Task: estimate the HSE result for InAl3As2P2 in P3m1, #156 (-0.5% [11-20] uniaxial strain).
Answer: average strain perpendicular to the loading direction 0.124 %

Q: What does r²SCAN give for Sr2CaCl6 in C2/m?
A: The ⟨d_NN⟩ (Ca site, 6-fold coordination) is 2.753 Å.